Simulation summary

formula & symmetry & theory & degree of elongation of the equilibrium particle shape & particle flatness (Wulff model) & weighted surface energy of the Wulff shape [J m⁻²] & E$_f$ of a 5 nm nanoparticle [eV/atom] \\
\hline
tetragonal iron digermanide & I4/mcm & r²SCAN & 1 & 1.16 & 1.084 & 0.223 \\